Computed values

[GGA-PBEsol] wurtzite zinc telluride(11-20) [P6_3mc], t_film = 4.4 Å (remark: doubtful: it includes the strain energy of another functional's geometry): surface energy = 0.26 J/m2; vs lab value: ZnTe (F-43m): surface energy 0.56 J/m² ((110) face, fracture energy, fracture experiments)
[r2SCAN meta-GGA] YSc2N3 [C2/m], neutral N vacancy (site 3 of 4), 24-atom simulation cell, with respect to the elemental phases: defect formation energy = 4.03 eV
[GGA-PBEsol] Au [Im-3m], (110) surface, 6.9 Å film: work function = 5.31 eV; vs lab value: Au (fcc, Fm-3m): work function 5.2 eV (single crystal, (110) face)
[PET-OMat-S (machine-learned potential)] LiPt2Sn [P63/mmc], Ni substituting for Li, 1 in 8: substitution energy = 1.41 eV
[DFT-LDA] W2S3Se [P-3m1], neutral W vacancy (next to 3 S and 3 Se), 36-atom simulation cell, with respect to the elemental phases (remark: doubtful: it includes the strain energy of another functional's geometry): defect formation energy = 5.50 eV
[SevenNet-0 (machine-learned potential)] CoNi2PdGe2Si2 [Pm]: bulk modulus = 137 GPa
[GGA-PBE] MgYRu [Cmcm]: density of states within about 0.4 eV of the Fermi level = 0.922 states/eV per atom
[GGA-PBE] thallium gallium ditelluride(101) [I4/mcm], t_film = 5.3 Å (remark: doubtful: it includes the strain energy of another functional's geometry): surface energy = 0.15 J/m2
[DFT-LDA] YScN2 [Pmmn]: volume = 12.5 Å³/atom
[GGA-PBE] SrPbS2O8 [Pmc2_1]: volume = 13.7 Å³/atom
[DFT-LDA] 2H ε-gallium monoselenide, nanosheet, 4 monolayers: electron affinity = 4.50 eV; vs lab value: GaSe (phase not stated): electron affinity 3.35 eV
[GGA-PBE] BST 50/50 [I4mm], substitutional vanadium impurity at the Ti site, on 1 of 6 sublattice sites (remark: doubtful: it includes the strain energy of another functional's geometry): substitution energy = 2.42 eV